When As at the S position (As_S) (next to 1 Hf, 1 Sn and 1 Zr) in HfZrSn₂S₈ (space group No. 12) (1-in-32 replacement) is calculated with DFT-PBEsol, the substitution energy is 2.33 eV.
We ran SevenNet-0 (machine-learned potential) on Hf₃Ga₃AlTl₅ (space group No. 22) and found that its energy of formation is 0.05 eV/atom.
When the (1 0 0) surface plane of YRuSi (space group No. 129) (slab thickness = 10.4 Å) is calculated with DFT-HSE06, the density of states within about 0.2 eV of the Fermi level is 0.643 states/eV per atom.
When Ni at the Zn position (Ni_Zn) (site 4 of 4) in Cd₃Zn₄O₇ (space group No. 8) (1-in-8 replacement) is calculated with r2SCAN+rVV10, the calculated gap between filled and empty levels is 0.000 eV.